First-principles data

Crystal & Symmetry & Functional & Remark & Result \\
\hline
A15 Mo3Ge & Pm-3n, #223 & r2SCAN, for the best-conducting or the mean polarisation & above a zero of ε1 at 1.32 eV that is too damped to count & lowest plasmon excitation energy (polarization-averaged or polarized along the best-conducting direction) 21.95 eV \\
AuScS2 & R-3m, #166 & derived from AMSET without the carriers' screening of phonons (r2SCAN's bands fitted to HSE06's, with spin-orbit coupling), and from the phonons' Boltzmann equation (r2SCAN) & - & ZT at optimal n-type doping (T = 300 K, calculated κ_L) 0.053 \\
BiSbTeSe2 & R3m, #160 & HSE06, with r2SCAN's spin-orbit correction & - & computed energy gap of the photodiode's absorbing layer 0.36 eV \\
Nb2N3 & Pnma & r2SCAN & - & net magnetic moment μ 0.00 μB per atom \\